We ran r2SCAN+rVV10 on Mn2 S3 V1 (space group P63/mcm, hexagonal) and found that its magnetic moment is 0.00 μ_B/atom.
When Ca5PtSi2 (space group I4/mcm) is calculated with PBEsol, the magnetic moment is 0.00 μ_B/atom.
We ran r2SCAN+U on Fe1 O6 Si2 Sr1 (space group I4/m, tetragonal) and found that its magnetic moment is 0.00 μ_B/atom.
When F5 Ir1 Ti1 (space group P4/nmm, tetragonal) is calculated with r2SCAN+U (remark: the magnetic order is undecided), the magnetic moment is 0.08 μ_B/atom.
When Sc2Mn3Al2B3 (space group C2/m) is calculated with r2SCAN (remark: the magnetic order is undecided), the magnetic moment is 0.00 μ_B/atom.
We ran r2SCAN on Ga2 Sn3 Sr1 (space group Pmc21, orthorhombic) and found that its magnetic moment is 0.00 μ_B/atom.
When Ag2 Cr1 S8 V3 (space group R3m, rhombohedral) is calculated with r2SCAN+rVV10, the magnetic moment is 0.50 μ_B/atom.
We ran r2SCAN+U+rVV10 on O5 Sn3 V1 (space group P4mm, tetragonal) (remark: the magnetic order is undecided) and found that its magnetic moment is 0.00 μ_B/atom.
We ran r2SCAN+rVV10 on Ga1 Nb1 S5 W1 (space group P3, trigonal) (remark: the magnetic order is undecided) and found that its magnetic moment is 0.01 μ_B/atom.
We ran r2SCAN+rVV10 on Bi2 O5 Ta1 (space group P2/c, monoclinic) and found that its magnetic moment is 0.00 μ_B/atom.
We ran r2SCAN on Ga3 Si2 Ti1 (space group Imm2, orthorhombic) and found that its magnetic moment is 0.00 μ_B/atom.
We ran r2SCAN on N5 Nb1 W1 Zr1 (space group Pmmn, orthorhombic) and found that its magnetic moment is 0.00 μ_B/atom.
When BaCrVOS2 (space group Imma) is calculated with r2SCAN, the magnetic moment is 0.00 μ_B/atom.
We ran r2SCAN on B2 In3 Ti4 (space group Pmmm, orthorhombic) and found that its magnetic moment is 0.00 μ_B/atom.
When YV6W (space group P4/nmm) is calculated with r2SCAN (remark: the magnetic order is undecided), the magnetic moment is 0.04 μ_B/atom.
When P2 Pt1 S6 (space group C2/m, monoclinic) is calculated with rev-vdW-DF2, the magnetic moment is 0.00 μ_B/atom.